Relaxed structures from a DFT study of an ordered monolayer of C6H6O (R-OH → RO* + H*, R = phenyl, H* on a surface anion) on bare monoclinic WO3(001)

They can include metastable forms, forms that only their symmetry keeps from distorting, and reference structures, such as a clean host or a free molecule. Many lattices were held, and may come from another functional. Learned potentials proposed many of the starting structures, and made any amorphous part.

A slab (12 C, 12 H, 50 O and 16 W atoms), relaxed in rev-vdW-DF2 with the first 32 atoms held:
90
Lattice="5.1873 5.2081 0 -5.2289 5.2081 0 0 0 42" pbc="T T F"
O -1.098 1.441 1.007
O -0.805 6.32 1
O -2.29 4.812 2.746
O 2.88 4.854 2.699
W -1.08 6.256 2.661
W 4.048 6.331 2.661
O -4.856 5.127 2.781
O -2.564 7.489 2.782
O 0.109 2.528 3.24
O 0.368 5.108 3.168
O 2.628 7.508 3.171
O 0.051 7.768 3.194
W 1.564 3.659 3.407
W -3.744 3.763 3.408
O 4.067 5.947 4.964
O -1.424 6.228 4.975
O 1.916 3.687 5.095
O -3.694 4.072 5.104
W -1.072 1.102 6.664
O 0.459 2.131 6.727
O -2.209 2.538 6.728
O 0.05 4.708 6.725
W -1.014 6.202 6.665
O 0.395 7.387 6.666
O 2.626 5.152 7.223
O -2.19 7.699 7.233
O -0.018 9.959 7.222
W 1.601 3.622 7.293
W -3.709 3.694 7.293
O -2.533 5.107 7.284
O -0.984 1.367 8.868
O -0.675 6.237 8.857
O 1.197 3.574 9.011
O 1.493 8.442 8.998
O 3.122 4.643 10.535
O -2.04 4.589 10.59
O -4.635 5.111 10.641
W 4.224 6.143 10.588
W -1.035 6.154 10.591
O -2.553 7.249 10.644
O 0.547 5.137 11.112
O 2.676 7.218 11.108
O 0.096 2.469 11.219
W 1.591 3.581 11.166
O 0.024 7.723 11.155
W 1.588 8.734 11.154
O 4.18 5.749 12.767
O -1.373 6.038 12.762
O 2.029 3.603 12.88
O -3.476 3.912 12.876
O 0.127 2.478 14.408
O 0.045 7.726 14.436
W -0.96 0.976 14.478
W -1.012 6.196 14.486
O 0.535 5.114 14.59
O 2.67 7.235 14.572
W -3.578 3.581 15.045
O -4.678 5.122 14.977
O -2.535 7.225 14.995
W 1.632 3.598 15.065
O -2.026 4.638 15.138
O 3.133 4.708 15.198
O 1.136 3.463 16.736
O 1.361 8.356 16.721
O -0.722 1.532 16.798
O -0.547 6.459 16.796
H 0.012 2.216 16.862
H 0.253 7.063 16.877
H -2.709 5.084 17.416
H 2.631 5.004 17.565
C -1.524 1.653 17.937
C -1.414 6.749 17.861
C -2.525 5.936 18.064
C 2.723 5.874 18.211
H -0.614 3.517 18.544
H -0.253 8.441 18.541
C -1.133 7.817 18.715
C -1.358 2.752 18.782
C -3.379 6.209 19.134
H -4.256 5.575 19.288
C 1.907 6.012 19.336
H 1.159 5.243 19.543
C -1.984 8.062 19.794
C -2.169 2.866 19.912
C -3.114 7.27 20.003
C 2.048 7.108 20.189
H 3.463 3.689 20.464
H -2.05 3.733 20.566
H 1.442 2.268 20.838
H 1.402 7.211 21.063

A slab (12 C, 12 H, 50 O and 16 W atoms), relaxed in rev-vdW-DF2 with the first 32 atoms held:
90
Lattice="5.1873 5.2081 0 -5.2289 5.2081 0 0 0 42" pbc="T T F"
O -1.098 1.441 1.007
O -0.805 6.32 1
O -2.29 4.812 2.746
O 2.88 4.854 2.699
W -1.08 6.256 2.661
W 4.048 6.331 2.661
O -4.856 5.127 2.781
O -2.564 7.489 2.782
O 0.109 2.528 3.24
O 0.368 5.108 3.168
O 2.628 7.508 3.171
O 0.051 7.768 3.194
W 1.564 3.659 3.407
W -3.744 3.763 3.408
O 4.067 5.947 4.964
O -1.424 6.228 4.975
O 1.916 3.687 5.095
O -3.694 4.072 5.104
W -1.072 1.102 6.664
O 0.459 2.131 6.727
O -2.209 2.538 6.728
O 0.05 4.708 6.725
W -1.014 6.202 6.665
O 0.395 7.387 6.666
O 2.626 5.152 7.223
O -2.19 7.699 7.233
O -0.018 9.959 7.222
W 1.601 3.622 7.293
W -3.709 3.694 7.293
O -2.533 5.107 7.284
O -0.984 1.367 8.868
O -0.675 6.237 8.857
O 1.188 3.587 9.014
O 1.499 8.462 9.005
O 3.107 4.656 10.54
O -2.053 4.611 10.639
W -1.051 6.188 10.579
W 4.21 6.154 10.591
O -2.57 7.266 10.613
O -4.646 5.121 10.672
O 0.525 5.15 11.134
O 2.67 7.23 11.117
O 0.012 7.735 11.134
O 0.082 2.48 11.224
W 1.568 3.602 11.164
W 1.583 8.751 11.185
O -1.411 6.126 12.743
O 4.171 5.747 12.786
O 2.026 3.594 12.876
O -3.523 3.872 12.921
W -0.989 6.109 14.44
O 0.632 1.968 14.474
W 4.302 6.085 14.516
O -2.004 2.408 14.63
O 0.129 4.6 14.572
O 0.529 7.186 14.598
O 0.125 9.796 15.047
W 1.675 3.52 15.076
O 2.758 5.051 15.132
O -2.004 7.59 15.083
O -2.378 5.019 15.203
W 1.678 8.69 15.156
O 1.224 3.347 16.749
O -0.67 1.37 16.808
O 1.653 8.327 16.847
H -0.113 2.193 16.914
H 3.054 4.522 17.557
H -0.3 6.594 17.577
H -1.958 4.732 17.82
C -0.373 0.511 17.887
C 3.951 4.664 18.154
C -0.163 5.81 18.33
H 1.716 7.432 18.322
H 1.402 1.607 18.458
C -1.089 4.777 18.479
C 0.742 0.765 18.683
O 1.887 6.847 19.103
C 0.943 5.878 19.195
C -1.011 9.046 19.246
C -0.927 3.813 19.479
H -1.69 8.218 19.465
H -1.65 3.006 19.597
C -4.245 5.148 19.784
C 0.094 9.284 20.066
C 1.099 4.925 20.213
C 0.169 3.899 20.345
H -3.371 5.338 20.411
H 1.962 5.009 20.877
H 0.3 8.631 20.916
H 0.298 3.151 21.132

A slab (12 C, 12 H, 50 O and 16 W atoms), relaxed in rev-vdW-DF2 with the first 32 atoms held:
90
Lattice="5.1873 5.2081 0 -5.2289 5.2081 0 0 0 42" pbc="T T F"
O -1.098 1.441 1.007
O -0.805 6.32 1
O -2.29 4.812 2.746
O 2.88 4.854 2.699
W -1.08 6.256 2.661
W 4.048 6.331 2.661
O -4.856 5.127 2.781
O -2.564 7.489 2.782
O 0.109 2.528 3.24
O 0.368 5.108 3.168
O 2.628 7.508 3.171
O 0.051 7.768 3.194
W 1.564 3.659 3.407
W -3.744 3.763 3.408
O 4.067 5.947 4.964
O -1.424 6.228 4.975
O 1.916 3.687 5.095
O -3.694 4.072 5.104
W -1.072 1.102 6.664
O 0.459 2.131 6.727
O -2.209 2.538 6.728
O 0.05 4.708 6.725
W -1.014 6.202 6.665
O 0.395 7.387 6.666
O 2.626 5.152 7.223
O -2.19 7.699 7.233
O -0.018 9.959 7.222
W 1.601 3.622 7.293
W -3.709 3.694 7.293
O -2.533 5.107 7.284
O -0.984 1.367 8.868
O -0.675 6.237 8.857
O 1.196 3.569 9.011
O 1.495 8.451 9
O 3.12 4.642 10.532
O -2.038 4.594 10.606
W 4.212 6.145 10.588
W -1.018 6.153 10.594
O -4.638 5.116 10.652
O -2.549 7.245 10.654
O 0.552 5.137 11.104
O 2.675 7.224 11.109
O 0.091 2.47 11.219
W 1.593 3.567 11.162
O 0.026 7.727 11.154
W 1.586 8.749 11.165
O 4.176 5.743 12.766
O -1.348 6.046 12.776
O 2.019 3.598 12.878
O -3.482 3.913 12.89
O 0.103 2.478 14.417
W -1.003 6.209 14.5
W 4.209 6.172 14.48
O 0.041 7.739 14.49
O 0.528 5.109 14.598
O 2.666 7.247 14.582
O -4.687 5.122 14.995
O -2.545 7.221 14.983
W -3.564 3.597 15.079
W 1.612 3.582 15.064
O -2.021 4.65 15.163
O 3.12 4.698 15.173
O 1.134 3.452 16.738
O -0.821 1.516 16.803
O -0.565 6.55 16.837
O 1.395 8.388 16.762
H -0.229 2.32 16.873
H 0.103 7.297 16.897
H -2.227 4.635 17.59
H 2.914 4.659 17.566
C -0.52 0.67 17.886
C -0.426 5.758 17.985
C -1.372 4.772 18.247
C 3.809 4.817 18.163
H 1.255 1.767 18.449
H 1.376 6.763 18.626
C 0.598 0.925 18.68
C 0.647 5.981 18.85
C -1.132 9.186 19.24
C -1.213 3.966 19.376
H -1.799 8.346 19.452
H -1.949 3.182 19.573
C -4.374 5.301 19.771
C 0.781 5.178 19.984
C -0.018 9.422 20.049
C -0.138 4.16 20.247
H -3.501 5.499 20.396
H 1.628 5.342 20.654
H 0.199 8.763 20.892
H -0.019 3.522 21.124

A slab (6 C, 6 H, 49 O and 16 W atoms), relaxed in rev-vdW-DF2 with the first 32 atoms held:
77
Lattice="5.1873 5.2081 0 -5.2289 5.2081 0 0 0 42" pbc="T T F"
O -1.098 1.441 1.007
O -0.805 6.32 1
O -2.29 4.812 2.746
O 2.88 4.854 2.699
W -1.08 6.256 2.661
W 4.048 6.331 2.661
O -4.856 5.127 2.781
O -2.564 7.489 2.782
O 0.109 2.528 3.24
O 0.368 5.108 3.168
O 2.628 7.508 3.171
O 0.051 7.768 3.194
W 1.564 3.659 3.407
W -3.744 3.763 3.408
O 4.067 5.947 4.964
O -1.424 6.228 4.975
O 1.916 3.687 5.095
O -3.694 4.072 5.104
W -1.072 1.102 6.664
O 0.459 2.131 6.727
O -2.209 2.538 6.728
O 0.05 4.708 6.725
W -1.014 6.202 6.665
O 0.395 7.387 6.666
O 2.626 5.152 7.223
O -2.19 7.699 7.233
O -0.018 9.959 7.222
W 1.601 3.622 7.293
W -3.709 3.694 7.293
O -2.533 5.107 7.284
O -0.984 1.367 8.868
O -0.675 6.237 8.857
O 1.185 3.589 9.011
O 1.501 8.454 9
O 3.099 4.661 10.536
O -2.057 4.613 10.631
W 4.214 6.15 10.591
W -1.057 6.193 10.579
O -2.57 7.274 10.605
O -4.649 5.114 10.655
O 0.517 5.147 11.144
O 2.679 7.232 11.131
O 0.014 7.73 11.137
O 0.09 2.474 11.231
W 1.567 3.607 11.17
W 1.587 8.75 11.189
O -1.445 6.131 12.738
O 4.191 5.72 12.78
O 2.039 3.603 12.88
O -3.531 3.895 12.913
O 0.627 1.997 14.448
W -1.004 6.103 14.431
W -0.861 0.891 14.503
O 0.152 4.627 14.526
O -2.024 2.391 14.586
O 0.49 7.213 14.591
W 1.691 3.546 15.075
O -2.034 7.58 15.097
O 0.15 9.83 15.084
O -2.344 4.997 15.231
O 2.778 5.054 15.153
W 1.681 8.671 15.183
O 1.171 3.38 16.736
O -0.691 1.446 16.774
O 1.679 8.253 16.847
H -0.048 2.212 16.866
C -0.47 0.546 17.832
H 2.671 5.086 17.793
H -3.618 6.292 18.066
C 3.651 4.968 18.254
C -4.44 5.667 18.425
C 3.863 4.048 19.282
C -4.25 4.756 19.465
H 3.033 3.422 19.616
H -3.265 4.669 19.928
C -0.112 9.147 19.888
H 0.049 8.425 20.691

A slab (6 C, 6 H, 49 O and 16 W atoms), relaxed in rev-vdW-DF2 with the first 32 atoms held:
77
Lattice="5.1873 5.2081 0 -5.2289 5.2081 0 0 0 42" pbc="T T F"
O -1.098 1.441 1.007
O -0.805 6.32 1
O -2.29 4.812 2.746
O 2.88 4.854 2.699
W -1.08 6.256 2.661
W 4.048 6.331 2.661
O -4.856 5.127 2.781
O -2.564 7.489 2.782
O 0.109 2.528 3.24
O 0.368 5.108 3.168
O 2.628 7.508 3.171
O 0.051 7.768 3.194
W 1.564 3.659 3.407
W -3.744 3.763 3.408
O 4.067 5.947 4.964
O -1.424 6.228 4.975
O 1.916 3.687 5.095
O -3.694 4.072 5.104
W -1.072 1.102 6.664
O 0.459 2.131 6.727
O -2.209 2.538 6.728
O 0.05 4.708 6.725
W -1.014 6.202 6.665
O 0.395 7.387 6.666
O 2.626 5.152 7.223
O -2.19 7.699 7.233
O -0.018 9.959 7.222
W 1.601 3.622 7.293
W -3.709 3.694 7.293
O -2.533 5.107 7.284
O -0.984 1.367 8.868
O -0.675 6.237 8.857
O 1.208 3.581 9.015
O 1.513 8.455 9.003
O -2.036 4.61 10.65
O 3.119 4.656 10.58
O -4.627 5.115 10.641
W 4.236 6.149 10.581
W -1.021 6.182 10.589
O -2.549 7.265 10.662
O 0.54 5.147 11.131
O 2.692 7.227 11.142
O 0.031 7.734 11.135
O 0.088 2.475 11.213
W 1.587 3.589 11.201
W 1.607 8.745 11.186
O 4.268 5.715 12.76
O -1.365 6.112 12.784
O 1.968 3.579 12.923
O -3.526 3.885 12.918
W 4.246 6.089 14.469
W -1.048 6.189 14.506
O 2.739 7.232 14.628
O 0.131 2.404 14.663
O 0.482 5.087 14.715
O 0.075 7.673 14.66
O -2.035 4.663 15.133
O -4.709 5.062 15.123
O -2.487 7.247 15.131
W -3.542 3.527 15.167
W 1.592 3.587 15.229
O 3.125 4.727 15.197
O 1.244 3.599 16.907
O 1.592 8.373 16.859
H 0.263 6.351 17.494
H 0.105 8.652 17.772
H -0.831 4.174 17.976
C -0.723 6.324 17.969
O -0.795 8.75 18.17
C -1.325 5.099 18.279
C -1.336 7.52 18.395
C -2.528 5.056 18.985
C -2.548 7.477 19.1
H -2.983 4.097 19.233
H 2.227 3.209 19.416
C -3.136 6.251 19.388
H -4.078 6.223 19.94

A slab (6 C, 6 H, 49 O and 16 W atoms), relaxed in rev-vdW-DF2 with the first 32 atoms held:
77
Lattice="5.1873 5.2081 0 -5.2289 5.2081 0 0 0 42" pbc="T T F"
O -1.098 1.441 1.007
O -0.805 6.32 1
O -2.29 4.812 2.746
O 2.88 4.854 2.699
W -1.08 6.256 2.661
W 4.048 6.331 2.661
O -4.856 5.127 2.781
O -2.564 7.489 2.782
O 0.109 2.528 3.24
O 0.368 5.108 3.168
O 2.628 7.508 3.171
O 0.051 7.768 3.194
W 1.564 3.659 3.407
W -3.744 3.763 3.408
O 4.067 5.947 4.964
O -1.424 6.228 4.975
O 1.916 3.687 5.095
O -3.694 4.072 5.104
W -1.072 1.102 6.664
O 0.459 2.131 6.727
O -2.209 2.538 6.728
O 0.05 4.708 6.725
W -1.014 6.202 6.665
O 0.395 7.387 6.666
O 2.626 5.152 7.223
O -2.19 7.699 7.233
O -0.018 9.959 7.222
W 1.601 3.622 7.293
W -3.709 3.694 7.293
O -2.533 5.107 7.284
O -0.984 1.367 8.868
O -0.675 6.237 8.857
O 1.199 3.592 9.012
O 1.508 8.45 9.001
W -0.95 0.951 10.593
O -2.05 4.61 10.63
O 3.112 4.67 10.571
O -4.635 5.117 10.625
W -1.047 6.185 10.581
O -2.559 7.274 10.624
O 0.527 5.154 11.141
O 0.019 7.735 11.136
O 0.09 2.484 11.21
W 1.583 3.61 11.185
O 2.685 7.24 11.158
W 1.59 8.747 11.183
O -1.415 6.107 12.745
O 4.279 5.741 12.783
O 2.008 3.578 12.895
O -3.562 3.935 12.91
W -0.978 6.126 14.44
W -0.91 0.94 14.504
O -2.027 2.432 14.468
O 0.506 7.25 14.511
O 0.629 2.002 14.605
O 0.152 4.647 14.659
W -3.541 3.532 15.119
O 2.779 5.065 15.066
O -2 7.58 15.143
W 1.692 3.53 15.179
O -2.369 5.02 15.19
O 0.138 9.858 15.175
O -1.042 1.498 16.771
O 1.807 8.173 16.757
H -1.917 1.954 16.931
O 1.352 3.497 16.865
H -3.84 6.261 17.616
C 4.472 5.872 17.857
C -4.6 5.717 18.179
H 2.419 5.342 18.268
C 3.464 5.218 18.559
C -4.26 4.869 19.234
H -3.208 4.729 19.491
C 3.82 4.378 19.616
C -0.066 9.408 19.953
H 3.038 3.853 20.167
H 0.208 8.744 20.775
